{"formula": "V4SeS3", "sg": "Pm", "xc": "DFT-PBEsol", "density of states within about 0.4 eV of the Fermi energy [states/eV per atom]": 0.873, "mixing enthalpy with respect to Pnma VS and Pnma VSe [meV atom⁻¹]": 15.75}
{"formula": "La2AsSe", "sg": "Pmmn", "case": "neutral V(As) center, simulation box of 32 atoms", "xc": "DFT-PBEsol", "density of states within about 0.4 eV of the Fermi energy [states/eV per atom]": 0.512}
{"formula": "La-Rh-In compound LaRh3In4", "sg": "Im-3m", "xc": "DFT-r2SCAN", "atomic volume [A^3/atom]": 20.0}
{"formula": "Ba-Sr compound Ba3Sr", "sg": "C2/m", "case": "(100) facet, 15.3 Å thin film", "xc": "vdW-DF", "density of states within about 0.2 eV of the Fermi energy [states/eV per atom]": 1.152}